Relaxed structures from a DFT study of P on B's site at the B core of the 90° Shockley partial in BAs (F-43m)

They can include metastable forms and reference structures, such as a clean host or a free molecule. Learned potentials proposed many of the starting structures, and made any amorphous part.

The defect in the dipole's cell (As288B287P, charge +2), relaxed in r2SCAN:
576
Lattice="16.5858 -16.6472 0.0114 18.557 16.6472 -0.0169 0 0 13.5337" pbc="T T T"
As 17.323 -14.204 0.022
B 19.234 -13.492 0.022
As 13.286 -11.443 0.016
As 19.149 -11.422 0.016
B 15.238 -10.739 0.018
B 21.065 -10.701 0.01
As 9.282 -8.683 0.017
As 15.204 -8.657 0.013
As 21.038 -8.647 0.008
B 17.161 -7.967 0.013
As 17.182 -5.891 0.013
As 22.987 -5.914 0.004
B 24.933 -5.26 0.02
B 7.252 -5.19 0.008
B 13.266 -5.182 0.009
B 19.145 -5.203 0.009
As 24.966 -3.209 0.03
As 7.17 -3.105 0.003
As 13.352 -3.097 0.008
As 19.228 -3.129 0.009
B 3.211 -2.43 0.023
B 15.364 -2.416 0.01
B 21.199 -2.449 0.001
As 15.591 -0.343 0.021
B 0.979 0.356 0.031
B 17.571 0.354 0.005
As 17.801 2.425 0.009
As 29.997 2.375 0.016
As 6.471 2.495 0
As 12.086 2.585 0.011
B 25.825 3.013 0.035
B 19.788 3.119 0.006
B 31.937 3.127 0.01
B 14.024 3.187 0.01
As 25.849 5.131 0.016
As 14.085 5.237 0.007
As 19.892 5.194 0.007
B 27.84 5.842 0.005
B 16.028 5.906 0.006
B 21.874 5.874 0.009
As 10.251 7.984 -0.007
As 16.055 7.966 0.006
As 21.904 7.959 0.006
B 12.192 8.638 0.015
B 23.874 8.648 0.01
B 17.996 8.66 0.003
As 12.183 10.678 0.032
As 17.976 10.731 0.001
As 23.852 10.742 0.003
B 14.105 11.373 -0.004
B 19.913 11.431 0.001
As 19.834 13.507 0
B 15.941 14.178 -0.007
B 26.907 -2.583 0.109
As 2.98 -0.34 0.063
B 6.694 0.404 0.061
B 11.772 0.569 0.23
As 27.214 -0.588 0.412
P 9.947 0.522 0.989
As 29.49 -0.557 1.544
As 10.308 -3.013 1.595
As 9.298 2.705 1.558
B 7.355 5.975 1.643
As 14.406 -14.215 1.71
B 16.332 -13.5 1.713
As 16.235 -11.428 1.708
As 22.034 -11.392 1.693
B 12.256 -10.785 1.707
B 18.17 -10.73 1.706
As 12.238 -8.675 1.699
As 18.137 -8.659 1.703
As 23.929 -8.641 1.679
B 8.291 -7.971 1.71
B 14.212 -7.972 1.706
B 20.078 -7.962 1.701
B 25.874 -8.002 1.696
As 25.874 -5.973 1.706
As 14.233 -5.879 1.707
As 20.096 -5.898 1.701
As 8.287 -5.847 1.698
B 16.216 -5.196 1.706
B 22.045 -5.218 1.697
B 10.278 -5.136 1.65
As 22.114 -3.152 1.698
As 4.237 -3.107 1.718
As 16.302 -3.117 1.709
B 29.702 -2.583 1.696
B 24.066 -2.492 1.714
B 6.196 -2.371 1.731
B 12.397 -2.363 1.683
B 18.29 -2.427 1.701
As 18.491 -0.354 1.692
As 24.239 -0.409 1.682
B 20.49 0.342 1.667
B 33.228 0.347 1.683
B 14.726 0.373 1.73
As 14.913 2.446 1.707
As 20.748 2.411 1.691
As 3.631 2.456 1.706
B 28.871 2.98 1.704
B 16.874 3.13 1.703
B 22.783 3.075 1.692
B 5.508 3.199 1.69
B 11.202 3.315 1.688
As 28.828 5.117 1.695
As 16.97 5.201 1.699
As 22.86 5.166 1.697
As 11.211 5.33 1.693
B 24.861 5.83 1.717
B 13.152 5.94 1.699
B 18.932 5.892 1.698
As 13.161 7.977 1.706
As 18.967 7.968 1.696
As 24.877 7.95 1.703
B 15.093 8.657 1.698
B 20.925 8.661 1.696
As 15.074 10.712 1.697
As 20.908 10.744 1.695
B 16.994 11.418 1.693
B 22.862 11.452 1.696
As 16.918 13.485 1.686
B 18.828 14.199 1.69
As 18.613 16.29 1.697
B 27.805 -5.32 1.755
As 27.8 -3.293 1.799
As 12.775 -0.302 1.784
B 3.955 0.379 1.765
As 26.739 2.313 1.776
As 6.026 -0.272 1.864
B 26.195 0.283 1.939
B 9.388 -2.35 3.311
As 32.276 -0.385 3.343
As 9.881 -0.31 3.252
B 23.306 0.304 3.344
B 30.234 0.309 3.316
B 8.317 3.307 3.302
As 8.325 5.33 3.32
As 17.328 -14.204 3.403
B 19.237 -13.489 3.407
As 13.281 -11.451 3.397
As 19.148 -11.424 3.398
B 15.235 -10.744 3.397
B 21.067 -10.718 3.392
As 9.279 -8.687 3.399
As 15.204 -8.663 3.396
As 21.036 -8.662 3.39
B 11.25 -7.96 3.386
B 17.161 -7.97 3.394
B 22.967 -7.979 3.378
As 17.183 -5.895 3.394
As 22.972 -5.94 3.387
As 11.26 -5.841 3.371
B 24.914 -5.317 3.392
B 13.255 -5.167 3.398
B 19.143 -5.203 3.392
B 7.306 -5.122 3.4
As 24.929 -3.299 3.397
As 30.641 -3.209 3.408
As 13.319 -3.072 3.412
As 19.227 -3.132 3.39
As 7.282 -2.987 3.399
B 3.194 -2.434 3.401
B 15.349 -2.409 3.405
B 21.189 -2.446 3.386
As 21.355 -0.371 3.372
As 2.966 -0.342 3.413
As 15.574 -0.336 3.446
B 0.99 0.358 3.389
B 17.579 0.355 3.409
As 17.807 2.427 3.394
As 23.717 2.363 3.414
As 29.965 2.383 3.377
As 12.035 2.492 3.386
As 6.449 2.56 3.401
B 13.987 3.147 3.394
B 19.797 3.117 3.386
B 31.925 3.116 3.377
As 25.843 5.125 3.434
As 14.069 5.214 3.392
As 19.897 5.195 3.387
B 27.839 5.834 3.396
B 16.018 5.892 3.39
B 21.882 5.877 3.387
B 10.252 5.974 3.381
As 10.253 8.001 3.389
As 16.049 7.957 3.388
As 21.914 7.969 3.386
B 12.197 8.64 3.402
B 17.991 8.655 3.388
B 23.89 8.669 3.39
As 12.19 10.672 3.422
As 17.972 10.726 3.385
As 23.882 10.78 3.385
B 14.103 11.383 3.396
B 19.908 11.426 3.384
As 19.825 13.501 3.38
B 15.938 14.18 3.376
B 26.826 -2.595 3.507
B 11.828 0.405 3.45
B 25.815 3.006 3.478
B 6.92 0.566 3.693
As 26.514 -0.592 3.812
B 8.546 0.587 4.447
As 24.228 -0.566 4.928
As 9.187 2.539 4.95
B 33.218 0.346 5.046
B 7.362 5.964 5.041
As 14.391 -14.218 5.089
B 16.323 -13.507 5.094
As 16.23 -11.433 5.091
As 22.031 -11.384 5.093
B 12.281 -10.752 5.088
B 18.166 -10.735 5.09
As 12.253 -8.658 5.079
As 18.132 -8.664 5.087
As 23.934 -8.644 5.068
B 8.288 -7.975 5.092
B 14.221 -7.963 5.085
B 20.072 -7.971 5.083
B 25.872 -7.985 5.09
As 25.874 -5.954 5.097
As 8.288 -5.854 5.088
As 14.241 -5.877 5.085
As 20.087 -5.911 5.083
B 27.809 -5.306 5.125
B 16.221 -5.196 5.085
B 22.031 -5.241 5.078
B 10.275 -5.146 5.071
As 22.083 -3.192 5.078
As 4.217 -3.125 5.085
As 16.311 -3.12 5.088
As 10.3 -3.032 5.063
B 24.023 -2.579 5.074
B 29.661 -2.507 5.087
B 6.152 -2.371 5.087
B 12.346 -2.355 5.124
B 18.298 -2.426 5.083
As 18.502 -0.352 5.093
As 29.479 -0.413 5.055
B 20.48 0.348 5.072
B 3.839 0.374 5.117
B 14.6 0.376 5.146
As 14.895 2.443 5.095
As 20.735 2.418 5.084
As 3.627 2.462 5.089
B 16.867 3.125 5.083
B 22.752 3.097 5.084
B 28.954 3.085 5.096
B 5.509 3.219 5.097
B 11.129 3.186 5.068
As 11.178 5.245 5.068
As 16.968 5.198 5.082
As 22.849 5.179 5.084
As 28.879 5.172 5.083
B 13.124 5.904 5.083
B 18.931 5.888 5.079
B 24.847 5.854 5.101
As 13.149 7.954 5.09
As 18.966 7.963 5.078
As 24.871 7.961 5.087
B 15.087 8.639 5.08
B 20.924 8.654 5.078
As 15.074 10.694 5.078
As 20.903 10.736 5.075
B 16.993 11.416 5.075
B 22.855 11.44 5.076
As 16.922 13.488 5.07
B 18.835 14.2 5.072
As 18.627 16.291 5.058
As 27.798 -3.274 5.16
As 5.79 -0.289 5.17
As 26.987 2.346 5.165
As 12.526 -0.266 5.258
B 27.53 0.305 5.327
As 8.664 -0.273 6.436
B 9.129 -2.338 6.671
As 21.435 -0.379 6.729
As 32.354 -0.377 6.747
B 23.486 0.305 6.701
B 30.412 0.304 6.716
As 23.756 2.372 6.745
B 8.337 3.265 6.675
As 8.32 5.292 6.722
As 17.323 -14.204 6.789
B 19.233 -13.493 6.789
As 13.286 -11.443 6.783
As 19.148 -11.422 6.782
B 15.237 -10.739 6.784
B 21.064 -10.699 6.778
As 9.282 -8.683 6.784
As 15.204 -8.657 6.78
As 21.038 -8.647 6.776
B 11.256 -7.971 6.77
B 17.161 -7.966 6.779
B 22.974 -7.961 6.763
As 11.275 -5.865 6.755
As 17.182 -5.891 6.779
As 22.987 -5.914 6.771
B 24.933 -5.26 6.787
B 7.254 -5.177 6.778
B 13.266 -5.181 6.776
B 19.144 -5.203 6.776
As 24.966 -3.209 6.797
As 30.642 -3.225 6.762
As 7.183 -3.086 6.772
As 13.35 -3.095 6.78
As 19.228 -3.129 6.776
B 3.21 -2.429 6.79
B 15.363 -2.416 6.777
B 21.199 -2.449 6.768
As 2.981 -0.339 6.827
As 15.586 -0.342 6.793
B 0.981 0.355 6.796
B 6.728 0.401 6.84
B 17.568 0.353 6.772
As 17.799 2.425 6.777
As 29.997 2.375 6.783
As 6.482 2.493 6.774
As 12.071 2.558 6.794
B 25.825 3.013 6.802
B 19.787 3.119 6.773
B 31.937 3.127 6.776
B 14.006 3.182 6.777
As 25.849 5.131 6.783
As 14.08 5.232 6.777
As 19.892 5.194 6.774
B 27.84 5.842 6.772
B 16.024 5.905 6.773
B 21.874 5.874 6.776
B 10.248 5.952 6.755
As 10.252 7.982 6.762
As 16.054 7.965 6.773
As 21.905 7.96 6.773
B 12.191 8.639 6.783
B 17.995 8.66 6.77
B 23.875 8.651 6.778
As 12.183 10.678 6.799
As 17.976 10.73 6.768
As 23.856 10.747 6.77
B 14.105 11.373 6.763
B 19.913 11.431 6.768
As 19.834 13.507 6.767
B 15.941 14.179 6.759
B 26.907 -2.583 6.876
B 11.61 0.576 7.063
As 27.214 -0.589 7.179
B 9.957 0.57 7.755
As 29.49 -0.557 8.311
As 9.329 2.545 8.296
As 23.93 -8.645 8.447
B 10.28 -5.133 8.417
As 10.307 -3.016 8.357
B 12.389 -2.355 8.45
As 24.24 -0.409 8.449
B 20.49 0.342 8.434
B 33.227 0.347 8.449
B 7.357 5.972 8.411
As 14.406 -14.215 8.477
B 16.331 -13.5 8.479
As 16.235 -11.428 8.474
As 22.034 -11.391 8.459
B 12.256 -10.786 8.474
B 18.169 -10.729 8.473
As 12.238 -8.676 8.467
As 18.136 -8.659 8.47
B 8.29 -7.969 8.476
B 14.212 -7.972 8.473
B 20.077 -7.961 8.468
B 25.874 -8.002 8.463
As 25.874 -5.974 8.473
As 14.233 -5.879 8.473
As 20.096 -5.898 8.467
As 8.289 -5.844 8.464
B 27.805 -5.32 8.522
B 16.216 -5.196 8.472
B 22.045 -5.218 8.464
As 22.114 -3.152 8.465
As 4.237 -3.107 8.483
As 16.302 -3.117 8.475
B 29.702 -2.583 8.464
B 24.066 -2.492 8.481
B 6.192 -2.367 8.495
B 18.29 -2.427 8.467
As 18.491 -0.354 8.457
As 12.739 -0.285 8.53
B 3.95 0.379 8.529
B 14.703 0.369 8.492
As 26.739 2.312 8.543
As 14.907 2.443 8.469
As 20.748 2.411 8.457
As 3.631 2.457 8.472
B 28.872 2.98 8.471
B 16.869 3.128 8.469
B 22.783 3.075 8.459
B 5.506 3.202 8.451
B 11.178 3.313 8.45
As 28.828 5.117 8.462
As 16.968 5.199 8.465
As 22.86 5.166 8.463
As 11.206 5.315 8.46
B 24.86 5.831 8.484
B 13.144 5.939 8.465
B 18.93 5.892 8.464
As 13.161 7.975 8.473
As 18.966 7.967 8.463
As 24.877 7.951 8.469
B 15.091 8.657 8.465
B 20.925 8.661 8.463
As 15.073 10.712 8.464
As 20.908 10.744 8.461
B 16.994 11.418 8.459
B 22.861 11.454 8.462
As 16.918 13.485 8.453
B 18.827 14.199 8.456
As 18.611 16.29 8.461
As 27.8 -3.293 8.566
As 6.013 -0.269 8.623
B 26.195 0.283 8.706
As 9.854 -0.244 9.771
B 8.34 3.283 10.012
B 22.966 -7.979 10.143
As 11.26 -5.843 10.134
B 9.399 -2.304 10.053
As 21.355 -0.37 10.138
As 32.277 -0.385 10.109
B 23.306 0.304 10.111
B 30.235 0.309 10.083
As 29.966 2.383 10.144
As 12.033 2.487 10.133
B 31.925 3.116 10.144
As 8.329 5.306 10.079
B 10.249 5.973 10.142
As 23.884 10.781 10.15
As 19.824 13.5 10.146
B 15.938 14.18 10.143
As 17.326 -14.203 10.17
B 19.235 -13.487 10.17
As 13.281 -11.45 10.164
As 19.147 -11.423 10.164
B 15.235 -10.744 10.164
B 21.066 -10.717 10.156
As 9.28 -8.687 10.165
As 15.203 -8.663 10.163
As 21.035 -8.662 10.157
B 11.251 -7.96 10.153
B 17.161 -7.97 10.161
As 17.183 -5.894 10.161
As 22.972 -5.94 10.154
B 24.914 -5.317 10.158
B 13.255 -5.166 10.165
B 19.143 -5.203 10.159
B 7.306 -5.116 10.164
As 24.93 -3.299 10.164
As 30.641 -3.209 10.175
As 13.319 -3.071 10.169
As 19.226 -3.132 10.157
As 7.291 -2.979 10.156
B 3.191 -2.434 10.165
B 15.348 -2.409 10.171
B 21.189 -2.446 10.153
As 2.957 -0.342 10.175
As 15.572 -0.336 10.199
B 0.985 0.358 10.155
B 11.79 0.406 10.197
B 17.577 0.354 10.174
As 17.805 2.426 10.158
As 23.717 2.363 10.181
As 6.457 2.567 10.154
B 25.815 3.006 10.244
B 13.982 3.147 10.157
B 19.796 3.117 10.152
As 25.844 5.125 10.201
As 14.068 5.212 10.155
As 19.897 5.195 10.153
B 27.839 5.834 10.162
B 16.016 5.892 10.156
B 21.881 5.877 10.154
As 10.252 7.997 10.155
As 16.049 7.956 10.154
As 21.914 7.97 10.152
B 12.195 8.639 10.168
B 17.991 8.654 10.154
B 23.89 8.67 10.156
As 12.189 10.671 10.189
As 17.971 10.725 10.151
B 14.103 11.383 10.163
B 19.907 11.426 10.15
B 26.826 -2.595 10.274
B 6.894 0.568 10.429
As 26.515 -0.592 10.579
B 8.547 0.576 11.086
As 24.228 -0.566 11.695
As 9.187 2.524 11.688
As 12.253 -8.657 11.846
As 23.934 -8.646 11.831
B 20.072 -7.971 11.849
As 8.289 -5.854 11.85
B 22.03 -5.241 11.844
B 10.276 -5.141 11.831
As 22.083 -3.192 11.845
As 4.213 -3.127 11.85
As 10.3 -3.025 11.796
B 24.023 -2.579 11.841
B 6.148 -2.374 11.843
As 29.48 -0.413 11.822
B 20.48 0.348 11.838
B 33.218 0.346 11.813
As 20.735 2.418 11.85
B 16.869 3.125 11.849
B 5.51 3.219 11.85
B 11.129 3.181 11.816
As 11.177 5.244 11.827
As 16.968 5.199 11.847
B 13.124 5.903 11.847
B 18.932 5.888 11.846
B 7.362 5.961 11.79
As 18.966 7.963 11.845
B 15.087 8.638 11.846
B 20.924 8.654 11.845
As 15.074 10.693 11.845
As 20.903 10.736 11.841
B 16.993 11.416 11.842
B 22.854 11.438 11.841
As 16.922 13.488 11.837
B 18.835 14.2 11.839
As 18.626 16.291 11.826
As 14.391 -14.218 11.856
B 16.323 -13.506 11.861
As 16.23 -11.433 11.858
As 22.03 -11.383 11.856
B 12.281 -10.752 11.856
B 18.166 -10.735 11.856
As 18.132 -8.664 11.854
B 8.289 -7.974 11.857
B 14.221 -7.963 11.853
B 25.872 -7.985 11.854
As 25.873 -5.954 11.864
As 14.241 -5.877 11.85
As 20.087 -5.911 11.85
B 27.809 -5.306 11.891
B 16.221 -5.195 11.852
As 27.798 -3.274 11.927
As 16.311 -3.12 11.853
B 29.661 -2.507 11.854
B 12.347 -2.361 11.887
B 18.298 -2.426 11.85
As 18.502 -0.352 11.858
As 5.762 -0.285 11.913
B 3.819 0.378 11.881
B 14.611 0.376 11.904
As 26.987 2.346 11.932
As 14.898 2.444 11.853
As 3.625 2.465 11.852
B 22.752 3.097 11.851
B 28.954 3.085 11.863
As 22.849 5.179 11.851
As 28.879 5.172 11.85
B 24.847 5.854 11.867
As 13.148 7.953 11.855
As 24.871 7.96 11.853
As 12.546 -0.277 11.962
B 27.53 0.306 12.094
As 8.546 -0.363 13.011
B 9.13 -2.384 13.422
B 8.322 3.27 13.407
B 11.255 -7.969 13.537
B 22.975 -7.962 13.526
As 11.273 -5.861 13.518
As 30.642 -3.226 13.529
As 21.434 -0.379 13.496
As 32.354 -0.377 13.515
B 23.486 0.305 13.467
B 30.413 0.304 13.483
As 23.756 2.372 13.512
As 8.314 5.306 13.479
B 10.249 5.951 13.516
